Computed values

1. tetragonal TlGaSe₂ [I4/mcm, tetragonal]: a calculation of effective masses (r2SCAN on HSE06+D3's structure, without spin-orbit coupling) average effective mass of holes 0.51 m_0, DOS effective mass of electrons m_de 0.38 m_0, minimum directional electron effective mass 0.29 m_0, maximum directional electron effective mass 0.45 m_0, splitting between the lowest and next conduction bands at the conduction band minimum 2.13 eV, hole density-of-states effective mass 0.91 m_0
2. cubic NaCaAl₄ [F-43m, cubic]: GGA-PBEsol net magnetization 0.0 μB per atom